Q: What does r²SCAN+SOC give for tetragonal TiIrRhIn in I-4m2?
A: The near-Fermi-level density of states (DOS, window half-width ≈ 0.2 eV) is 0.292 states/eV per atom and the avg. Fermi velocity v_F is 6.379 10⁵ m/s.

Q: What does r²SCAN+D3(BJ) give for monoclinic Ti2Pt3 in C2/m?
A: The near-Fermi-level density of states (DOS, window half-width ≈ 0.2 eV) is 0.802 states/eV per atom, the directionally averaged bare plasma frequency is 3.172 eV and the directionally averaged resistivity–mean free path product is 13.76 10⁻¹⁶ Ω m².

Q: What does MS-PBEl give for orthorhombic BaCu4As2 in Cmmm ((100)-plane biaxial strain: +2.4%, cell clamped out of plane)?
A: The near-Fermi-level density of states (DOS, window half-width ≈ 0.2 eV) is 0.361 states/eV per atom.

Q: What does DFT-PBEsol give for tetragonal Ti4CuGa in I422?
A: The near-Fermi-level density of states (DOS, window half-width ≈ 0.2 eV) is 1.293 states/eV per atom, the G_H is 37.94 GPa, the polycrystalline Young's modulus (Hill) is 103.8 GPa, the elastic stiffness coefficient c11 is 176.1 GPa, the elastic stiffness coefficient c12 is 97.90 GPa and the elastic stiffness coefficient c13 is 112.9 GPa.